MoW3Ge4Si4 [I4mm]; PET-OMat-S (machine-learned potential); shear modulus (Hill average) 137.6 GPa; Young's modulus (Hill average) 330.5 GPa; elastic constant C11 399.8 GPa; elastic constant C12 52.45 GPa; elastic constant C13 90.75 GPa; elastic constant C33 390.9 GPa
alpha-Ga2O3 [R-3c]; HSE06@PBE; theoretical band gap 4.00 eV [measured: band gap 5.1 eV (α, corundum)]
MgLuLi2 [Fm-3m]; MACE-MPA-0 (machine-learned potential); volume 22.2 Å³/atom
rock-salt ScN [Fm-3m], (110)-oriented surface, thickness t = 6.4 Å; GGA-PBE; surface energy 2.48 J/m2